Formula	Space group	System	Theory	Remark	Result
gaseous GaCl(NH3)⁻	-	doublet, in loosely held pieces, anion of: amminechlorogallium	ωB97X-D3(BJ)	the ion is at best metastable	Ga Hirshfeld charge -0.46 e; Cl Hirshfeld charge -0.48 e; unpaired spin population on gallium from Hirshfeld analysis 0.90; unpaired spin population on chlorine from Hirshfeld analysis 0.06
clean Ru(0001) surface after uptake of 4.0 H atoms/nm²	-	reaction H(g) → H(surface), periodic surface cell, 0.76 nm² in area	rev-vdW-DF2//r2SCAN+rVV10	r2SCAN+rVV10 missed its lab check	mean ΔE_rxn from zero up to this coverage -3.04 eV
aqueous Si(OH)3-NHBH2 + HF2⁻ reaction (Si–N cleavage, SiBN cluster model)	-	3 additional explicit water molecules, 1 M etchant, associative mechanism	LC-ωPBE-D3(BJ)/SMD//B3LYP-D4	this method missed its lab check; in ωB97M-V/SMD it lies below a neighboring minimum, so is no barrier from that side	free energy of the hydrogen-transfer transition state TS2 with respect to the isolated reactants at 25 °C 66.4 kJ/mol
titanium-doped Hf0.5Zr0.5O2 in the polar Pca2_1 phase, Ti on 6.25% of cation sites	-	+1% biaxial strain relative to the polar phase's (001) plane, lowest-energy orientation for this phase, one Hf15Zr15Ti2O64 SQS cell	PBEsol	not checked against measurements	shortest pseudocubic lattice parameter 4.992 angstrom; intermediate pseudo-cubic cell parameter 5.064 angstrom; longest pseudocubic axis 5.286 angstrom
RuAl	No. 221	Ga substituting for Ru at the (110) antiphase boundary, 1/2[1-11] translation, with the structure then moved off ideal parallel to the fault plane	RPBE on r2SCAN geometries	not checked against measurements; the reference site may not be converged	segregation energy at the site closest to the fault plane (negative = bound) 0.076 eV; segregation energy at the lowest-energy site near the fault (negative = bound) -0.006 eV
acac adlayer on mixed Al/Ni-terminated NiAl(110)	-	1.64 nm² cell, acac: acetylacetonate	rev-vdW-DF2	not checked against measurements	average formation energy per adsorbate at a coverage of 0.6 nm⁻², relative to gas-phase CH4, H2O and H2 4.01 eV; average formation energy per adsorbate at a coverage of 1.2 nm⁻², relative to gas-phase CH4, H2O and H2 3.98 eV; average formation energy per adsorbate at a coverage of 1.8 nm⁻², relative to gas-phase CH4, H2O and H2 3.96 eV; average formation energy per adsorbate at a coverage of 2.4 nm⁻², relative to gas-phase CH4, H2O and H2 3.96 eV; average formation energy per adsorbate at a coverage of 3.0 nm⁻², relative to gas-phase CH4, H2O and H2 4.06 eV; average formation energy per adsorbate at a coverage of 3.7 nm⁻², relative to gas-phase CH4, H2O and H2 4.36 eV
LaAl2Ge2	No. 164	r2SCAN-optimized geometry	HSE06	-	average carrier speed at the Fermi level 8.12 ×10⁵ m/s
Si–O bond cleavage in the silicon oxynitride cluster model Si(OSiH3)2(NH2)-OSiH3 by F⁻ in aqueous solution	-	3 additional explicit water molecules, 1 M etchant, associative mechanism	B3LYP-D4/C-PCM	this method missed its lab check	ΔG(lower → upper point) at T = 25 °C using the barrier-determining pair from ωB97M-V 83.1 kJ/mol
wurtzite AlN with Mg on 8.33% of the cation sites and Hf on 8.33% of the cation sites	-	(0001) film at -2% biaxial strain, one quasi-random Al40Mg4Hf4N48 cell, single domain	r2SCAN+rVV10	-	electronic (clamped-ion) part of the piezoelectric coefficient e33 -0.54 C m⁻²; e33^int 2.02 C m⁻²; clamped-ion elastic stiffness C33 470 GPa
dissociative electron attachment to gas-phase AlHBr yielding AlH⁻ + Br	-	-	r2SCAN-D4//ωB97X-D3(BJ)	not checked against measurements	0 K thermochemical threshold energy 2.92 eV
the gas-phase reaction AlH2(SiMe3) → AlH + SiHMe3	-	-	transition-state theory on ωB97M(2)//PBE0-D3(BJ)	not checked against measurements	log10 of the first-order rate coefficient at the high-pressure limit, in s⁻¹, at 200 °C -5.8; log10 of the first-order rate coefficient at the high-pressure limit, in s⁻¹, at 300 °C -2.6; log10 of the first-order rate coefficient at the high-pressure limit, in s⁻¹, at 400 °C -0.4
amorphous HfO2 with 6.7 OH/nm²	-	reaction C2H5O* + H2 → EtOH + H* at a full inhibitor layer of ethanol (bound by EtOH + OH* → C2H5O* + H2O; 5.9 per nm²), 1.19 nm² supercell, gas pressure 10 Pa	transition-state theory on r2SCAN+rVV10	this method missed its lab check on layers' densities and losses; one patch of a glass that a learned potential made; the reference surface relaxed to a lower form	common logarithm of k_des in s⁻¹ for the volatile product at 250 °C 11.3; log10 of the fraction of impinging molecules that react at 250 °C -14.2
dissociative electron attachment to gas-phase FNO yielding NF⁻ + O	-	-	B2GP-PLYP-D3(BJ)//ωB97X-D3(BJ)	not checked against measurements	0 K thermochemical threshold energy 5.46 eV
α-Al2O3	No. 167	point defect P(Al), charge +2, atom: O with 1 P at 1.69 Å and 3 Al at 1.96 to 2.24 Å, 1.7 Å from the defect	PBEsol ΔSCF on r2SCAN geometries	such values missed their lab check	E_B(O 1s) − E_B(O 1s, perfect crystal) 1.63 eV
monoclinic P21/c ZrO2 with 6.25% cation-site Ga doping and 1.56% of O sites vacant for charge compensation	-	+3% biaxial strain relative to the polar phase's (111) plane, lowest-energy orientation for this phase, one Zr30Ga2O63 SQS cell	r²SCAN	not checked against measurements	orientationally averaged static dielectric constant, clamped cell 22.6; static ε_zz at fixed strain, z along the film normal, the long axis at about 55° and the twofold axis at about 55° to z, and z within the obtuse angle 21.8; tr(ε_∞)/3 4.91; lowest principal low-frequency permittivity at constant strain, electronic plus ionic 19.1; second-largest principal static permittivity at constant strain 22.3; maximum principal value of the clamped static dielectric tensor (constant strain) 26.6
Nb	No. 229	point defect Cd(Nb)	r²SCAN	-	point-defect relaxation volume from a 216-site supercell calculation 1.8 Å3; distance from the point-defect atom to the closest niobium atom 2.94 angstrom; Q_Bader(Cd), defect atom -0.80 e
gaseous Si(SH)2	-	name: bis(sulfanyl)silicon	ωB97M-V//ωB97X-D3(BJ)	not checked against measurements	vertical ionization potential 9.08 eV; adiabatic ionization energy 8.72 eV; vertical electron affinity 0.28 eV; AEA 0.62 eV; anion VDE 1.20 eV
the gas-phase dissociation SiOBr2⁻ → SiOBr⁻ + Br	-	-	ωB97M-V//ωB97X-D3(BJ)	not checked against measurements	E_diss at 0 K 2.10 eV
clean cubic TaN(100) in a distorted geometry	-	C atom (in C5H7O; bonded to 3 H and C; one of 2 alike) of reacted acetylacetone (enol) (split into C5H7O (on Ta) and OH (on Ta)), coverage = 0.65/nm2	r2SCAN ΔSCF on r2SCAN+rVV10 geometries	not checked against measurements; the thin slab distorts; the surface is metastable, as it has a lower form; the slab is probably too thin, so it may be 0.4 eV off; other products may be lower	core-level C 1s binding-energy shift (relative to C bonded to 3 H and C in gaseous Hacac, 1.49 Å from its heavy neighbour, after adding the adsorbate-free surface's work function) -3.14 eV; initial-state part of the C 1s shift (relative to C bonded to 3 H and C in gaseous Hacac, 1.49 Å from its heavy neighbour, after adding the adsorbate-free surface's work function) -0.50 eV; final-state (screening) part of the C 1s shift (relative to C bonded to 3 H and C in gaseous Hacac, 1.49 Å from its heavy neighbour, after adding the adsorbate-free surface's work function) -2.64 eV
Si–N bond cleavage by F⁻ in the silicon nitride cluster model Si(NH2)(OH)2-NHSiH3 in aqueous solution	-	3 additional explicit water molecules, 1 M etchant, associative mechanism	ωB97M-V/SMD//B3LYP-D4	this method missed its lab check	electronic energy of the third intermediate (an adduct) with respect to the isolated reactants -24.0 kJ/mol; ΔE_elec of TS4 (Si–N cleavage) vs. separated reactants -23.1 kJ/mol; electronic energy ΔE of the product complex referenced to the free reactants -65.2 kJ/mol
dissociative electron attachment to gas-phase ZrCl2Br2 yielding ZrClBr2⁻ + Cl	-	-	PBE0-D3(BJ)//ωB97X-D3(BJ)	not checked against measurements; a ground state's spin is unsure	0 K thermochemical threshold energy 3.38 eV
hydrolysis of the Si–N bond in the silicon nitride cluster model Si(OH)3-NH2 by water in aqueous solution	-	in neat water with 3 additional explicit waters, associative route	DLPNO-CCSD(T)/CBS//B3LYP-D4 plus ωB97M-V/SMD solvation	this method missed its lab check; ωB97M-V's Si-N barriers are far below those from measured etch rates	free energy of activation ΔG_act (25 °C, max. rise from reactants or any prior minimum) 62.3 kJ/mol; per-bond log10 TST rate (rate in s⁻¹) in water alone at T = 25 °C 1.9
amorphous Si3N4 with 4.3 NH2 and 4.3 NH per nm²	-	reaction N-H* + HfCl4 → N-HfCl3* + HCl at a full inhibitor layer of benzotriazole (bound by benzotriazole + NH2* → C6H4N3* + NH3; 3.4 per nm²), less one molecule per cell,, 1.16 nm² cell, gas at 10 Pa	transition-state theory on rev-vdW-DF2//r2SCAN+rVV10	not checked against measurements; from a constrained structure, not a true saddle; its edge-sharing tetrahedra may be unusually reactive; one patch of a glass that a learned potential made; the slab has a lower form; with estimated vibrations	log10 of the forward rate constant from the adsorbed state (s⁻¹) at 250 °C 1.8
inward migration of atomic oxygen at the (111) surface of rhodium	-	initial state: most stable surface site, final state: most stable subsurface site down to 2.15 Å, moving atom: the most weakly adsorbed of 3 O per cell (5.3 nm⁻²), others remain adsorbed	r2SCAN+rVV10 on rescaled rev-vdW-DF2 geometries	not checked against measurements; the slab may have a lower magnetic state	overall activation energy (no ZPE) 2.32 eV